We ran r²SCAN on the calcium aluminum silicide Ca$_4$Al$_3$Si [#25] and found that its maximum ρλ over the transport axes is 35.5 ×10⁻¹⁶ Ω m².
We ran r²SCAN on Sc8Si3Te4Se [R-3m] and found that its maximum ρλ over the transport axes is 35.1 ×10⁻¹⁶ Ω m².
When YAgAu$_2$Ga$_2$ intermetallic [#164] is calculated with r²SCAN, the maximum ρλ over the transport axes is 12.6 ×10⁻¹⁶ Ω m².
We ran r²SCAN+rVV10 on Ce$_3$MnBi$_5$ intermetallic [#193] and found that its maximum ρλ over the transport axes is 44.6 ×10⁻¹⁶ Ω m² and its degree of spin polarization of the current is -52 %.
We ran r²SCAN+U on Ra4LuMn3O12 [R-3m] and found that its maximum ρλ over the transport axes is 94.2 ×10⁻¹⁶ Ω m² and its degree of spin polarization of the current is 98 %.
We ran r²SCAN on HfPd5P [P4/mmm] and found that its maximum ρλ over the transport axes is 30.0 ×10⁻¹⁶ Ω m².
We ran r²SCAN on ZrAgAl$_2$ intermetallic [#123] and found that its maximum ρλ over the transport axes is 19.3 ×10⁻¹⁶ Ω m².
When the silver gold antimonide Ag$_7$Au$_3$Sb [#156] is calculated with r²SCAN, the maximum ρλ over the transport axes is 20.2 ×10⁻¹⁶ Ω m².
When the zirconium gold tin carbide Zr$_4$AuSnC$_2$ [#187] is calculated with r²SCAN, the maximum ρλ over the transport axes is 30.3 ×10⁻¹⁶ Ω m² and the degree of spin polarization of the current is -2 %.
When Ba3Pd2Sb4 [C2/m] is calculated with r²SCAN+rVV10, the maximum ρλ over the transport axes is 75.8 ×10⁻¹⁶ Ω m².
When YFeAl$_4$ intermetallic [#11] is calculated with r²SCAN, the maximum ρλ over the transport axes is 41.6 ×10⁻¹⁶ Ω m².
We ran r²SCAN on HfCo6P4 [P-6m2] and found that its maximum ρλ over the transport axes is 38.1 ×10⁻¹⁶ Ω m² and its degree of spin polarization of the current is 93 %.
We ran r²SCAN on Mg$_2$AgAu$_4$Sn intermetallic [#166] and found that its maximum ρλ over the transport axes is 12.7 ×10⁻¹⁶ Ω m².
When the zirconium cobalt nitride Zr$_2$CoN [#63] is calculated with r²SCAN, the maximum ρλ over the transport axes is 62.3 ×10⁻¹⁶ Ω m².
When CaMg$_6$Cu$_6$ intermetallic [#71] is calculated with r²SCAN, the maximum ρλ over the transport axes is 12.5 ×10⁻¹⁶ Ω m².
We ran r²SCAN on the zirconium platinum carbide Zr$_6$PtC$_4$ [#63] and found that its maximum ρλ over the transport axes is 61.9 ×10⁻¹⁶ Ω m².